DFT results

- fluorinated (110) surface of rutile TiO2 with 5.2 terminal and 5.2 bridging F atoms per nm², O atom (bonded to H and C, and to Ti of the surface; donating an H bond to F) of intact adsorbed MeOH, at a coverage of 0.87/nm²: r2SCAN+rVV10 (remark: one of several forms of this termination; the surface is metastable, as it has a lower form) d_O-H 0.98 Å, d_O-C 1.44 Å, bond length between adsorbate O and surface Ti 2.18 Å, H···F hydrogen-bond length (as donor) 1.71 Å, z coordinate relative to the highest non-hydrogen atom of the slab without adsorbate 0.5 Å
- monoclinic HfO2(001) hydroxylated to 7.6 bridged OH groups/nm², surface O atom (bonded to H and 2 Hf; donating an H bond to F; 0.2 Å below the adsorbate-free surface's top heavy atom) beside reacted F2 (split into 2 × F (on Hf)), at a coverage of 0.95/nm²: r2SCAN+rVV10 (remark: other products may be lower) d_O-H 0.99 Å, d_min(O–Hf) 2.08 Å, largest bonded O–Hf distance 2.15 Å, H···F hydrogen-bond length (as donor) 1.67 Å
- α-cristobalite SiO2(101) with 4.9 Q³ silanols/nm², surface O atom (bonded to H and Si, and to Ru of the adsorbate; level with the adsorbate-free surface's top heavy atom) beside the adsorbed product of the step O-Ru(C5H5)* + O3 → O-Ru(C5H5O3)* (earlier: RuCp2 binds at O-H and loses Cp as CpH), at a coverage of 0.61/nm²: r2SCAN+rVV10 (remark: the product may have lower forms) d_O-H 0.97 Å, d_O-Si 1.66 Å, O–Ru(ads) bond length 2.38 Å
- hydroxylated (0001) surface of wurtzite ZnO with 5.6 bridging OH groups per nm², surface O atom (bonded to H and Zn, and to Ta of the adsorbate; donating an H bond to O; 0.4 Å above the adsorbate-free surface's top heavy atom) beside the adsorbed product of the step O-H* + Ta(NMe2)5 → O-Ta(NMe2)4* + HNMe2, at a coverage of 0.92/nm²: r2SCAN+rVV10 (remark: the slab has an unscreened polarization field; the product may have lower forms) d_O-H 0.97 Å, d_O-Zn 1.98 Å, O–Ta(ads) bond length 2.13 Å, H···O hydrogen-bond length (as donor) 1.87 Å
- hydroxylated h-La2O3(0001) with 10.0 OH nm⁻², surface O atom (bonded to H and 3 La; donating an H bond to S; 0.7 Å below the adsorbate-free surface's top heavy atom) beside reacted H2S (split into SH (on La) and H (on O)), at a coverage of 0.83/nm²: r2SCAN+rVV10 (remark: one of several forms of this termination; the surface is metastable, as it has a lower form; other products may be lower) d_O-H 0.98 Å, d_min(O–La) 2.42 Å, largest bonded O–La distance 2.55 Å, H···S hydrogen-bond length (as donor) 2.35 Å